First-principles data

compound  functional  remark  result
film of delafossite PtCoO2(0001) on triclinic Mg2V2O7(010)  r2SCAN+rVV10  this method failed a lab check: work of separation  interface separation energy 2.25 J m-2
Fd-3m TiW(111) [bcc (111)] on Fm-3m Li3Sb(111)  r2SCAN+rVV10  this method failed a lab check: work of separation  interface separation energy 2.23 J m-2
film of cubic KBr(100) on tetragonal Li2CN2(101)  r2SCAN+rVV10  -  interface separation energy 0.371 J m-2; minimum distance across the interface d_min 2.60 Å; dipole-induced potential shift at the interface -0.144 eV
P6/mmm BaAg5(10-10) on Pnnm PtGe2(010)  r2SCAN+rVV10  -  interface separation energy 2.03 J m-2; minimum distance across the interface d_min 2.49 Å; ΔΦ (BaAg5 relative to PtGe2) -1.88 eV
film of face-centered cubic Au(111) on cubic RuAl(110)  r2SCAN+rVV10  -  interface separation energy 3.16 J m-2; minimum distance across the interface d_min 2.53 Å; ΔΦ (Au relative to RuAl) 0.308 eV
LiNbO3(11−20)/W(110) interface  r2SCAN+rVV10  this method failed a lab check: a work of adhesion's change between two substrates  work of interfacial separation per unit area 2.08 J m-2; work of adhesion (capped at twice the metal surface energy) 2.08 J m-2; contact angle θ 118 °
film of rhombohedral GeTe(11-20) on rhombohedral LaAlO3(11-20)  r2SCAN+rVV10  -  interface separation energy 0.620 J m-2; minimum distance across the interface d_min 1.97 Å; dipole-induced potential shift at the interface 0.687 eV
film of cubic BaTe(100) on cubic YN(100)  r2SCAN+rVV10  -  interface separation energy 0.470 J m-2; minimum distance across the interface d_min 3.33 Å; dipole-induced potential shift at the interface -0.0269 eV
film of M-GdNbO4(010) on monoclinic Y2MoO6(010)  r2SCAN+rVV10  -  interface separation energy 2.47 J m-2; minimum distance across the interface d_min 2.26 Å; dipole-induced potential shift at the interface -0.114 eV
Fm-3m Ca(100) on Fm-3m Yb(100)  r2SCAN+rVV10  -  interface separation energy 1.28 J m-2; minimum distance across the interface d_min 3.82 Å
film of apatite Ca5P3O12F(11-20) on monoclinic HfO2(10-1)  r2SCAN+rVV10  -  interface separation energy 1.51 J m-2; minimum distance across the interface d_min 2.12 Å; dipole-induced potential shift at the interface -1.14 eV
film of cubic ZnSe(111)A on orthorhombic Ag3PSe4(010)  r2SCAN+rVV10  -  interface separation energy 0.484 J m-2; minimum distance across the interface d_min 2.54 Å; dipole-induced potential shift at the interface -0.401 eV